Computed values

r2SCAN gives an O atom (bonded to 3 In and 1 Zn; 3.06 Å from the defect) at interstitial H (charge -1; as a hydroxyl; nearest metals Zn at 2.2 Å, In at 2.3 Å, In at 2.4 Å, In at 2.6 Å and Zn at 2.7 Å) in non-crystalline In-Zn oxide of metal composition In:Zn = 2:1 (remark: not checked against measurements; a learned potential made the glass; it may ionize in a larger cell; metals trap two of the electrons, and in HSE06 such forms are almost never as stable as charge +1; includes a lasting rearrangement of the glass; without the cell's charged background, about 0.2 eV higher per unit of positive charge; with the core hole its sign may differ) an initial-state chemical shift of the O 1s binding energy from its mean in the defect-free film of 0.49 eV and an initial-state oxygen 1s core-electron binding energy minus that of the same atom without the defect of 0.23 eV.

r2SCAN predicts that an O atom (bonded to 2 In, 1 Ga and 1 Zn; 2.91 Å from the defect) at an O vacancy with one H 2.2 Å away (charge -1; as H on metal; the missing O was bonded to 1 In and 2 Ga; the metals nearest to the vacant site are Ga at 1.0 Å, Ga at 1.8 Å, In at 2.7 Å, In at 3.0 Å and Zn at 3.4 Å) in amorphous In-Ga-Zn oxide (In:Ga:Zn = 2:1:1) (remark: not checked against measurements; a learned potential made the glass; metals trap two of the electrons, and in HSE06 such forms are almost never as stable as charge +1; without the cell's charged background, about 0.2 eV higher per unit of positive charge; with the core hole its sign may differ) has an initial-state chemical shift of the O 1s binding energy from its mean in the defect-free film of 0.33 eV and an initial-state oxygen 1s core-electron binding energy minus that of the same atom without the defect of -0.17 eV.

r2SCAN predicts that an O atom (bonded to 3 Ga; 3.70 Å from the defect) at interstitial H (charge +1; as a hydroxyl; nearest metals Ga at 2.3 Å, Ga at 2.5 Å, Ga at 2.6 Å, Ga at 3.0 Å and Ga at 3.2 Å) in non-crystalline In-Ga oxide of metal composition In:Ga = 1:5 (remark: not checked against measurements; a learned potential made the glass; without the cell's charged background, about 0.2 eV higher per unit of positive charge; with the core hole its sign may differ) has an initial-state chemical shift of the O 1s binding energy from its mean in the defect-free film of -0.69 eV and an initial-state oxygen 1s core-electron binding energy minus that of the same atom without the defect of 0.05 eV.

r2SCAN predicts that an O atom (bonded to 2 In and 2 Ga; 3.36 Å from the defect) at an O vacancy holding two H (charge +2; as one H on metal and a hydroxyl; the missing O was bonded to 2 In and 2 Ga; nearest metals Ga at 1.9 Å, In at 2.2 Å, In at 2.3 Å, Ga at 3.3 Å and Ga at 3.5 Å) in non-crystalline In-Ga oxide of metal composition In:Ga = 2:1 (remark: not checked against measurements; a learned potential made the glass; without the cell's charged background, about 0.2 eV higher per unit of positive charge; with the core hole its sign may differ) has an initial-state chemical shift of the O 1s binding energy from its mean in the defect-free film of 0.37 eV and an initial-state oxygen 1s core-electron binding energy minus that of the same atom without the defect of 0.15 eV.